Computed values

| compound | space group | method | formation energy per atom [eV per atom] |
|---|---|---|---|
| Ag1 Ba1 Sr1 | I4mm | DFT-r2SCAN | -0.17 |
| Br1 F1 O1 Pb2 | Cmme | DFT-HSE06 | -1.54 |